Simulation summary

HISS run on cubic CuNi4Sc (F-43m, No. 216), at 6 GPa (remark: without LO-TO splitting) finished: maximum zone-center phonon frequency (no LO-TO splitting) = 423 cm-1
HSE06 run on Cd2HgBe2Se5 (R3m) (remark: without LO-TO splitting) finished: maximum zone-center phonon frequency (no LO-TO splitting) = 550 cm-1
EAM (force field) run on tetragonal CuTa2 (I4/mcm, No. 140) (remark: without LO-TO splitting) finished: maximum zone-center phonon frequency (no LO-TO splitting) = 292 cm-1
PET-OMat-S (machine-learned potential) run on monoclinic sodium bismuth sulfide (Pm, No. 6) (remark: without LO-TO splitting) finished: maximum zone-center phonon frequency (no LO-TO splitting) = 311 cm-1
GGA-PBEsol run on tetragonal CuNa4CsO2Se (P4/mmm, No. 123) (remark: without LO-TO splitting) finished: maximum zone-center phonon frequency (no LO-TO splitting) = 652 cm-1
GGA-PBEsol run on orthorhombic MoZrTa2C4 (Pmmm, No. 47) (remark: without LO-TO splitting) finished: maximum zone-center phonon frequency (no LO-TO splitting) = 663 cm-1
r²SCAN run on Al3PSb2 (Imm2), +1.5% biaxial strain in the (001) plane (remark: without LO-TO splitting) finished: maximum zone-center phonon frequency (no LO-TO splitting) = 407 cm-1
PET-OMAD-S+D3(BJ) (machine-learned potential) run on MgCd2HgSe4 (Pmm2) (remark: without LO-TO splitting) finished: maximum zone-center phonon frequency (no LO-TO splitting) = 293 cm-1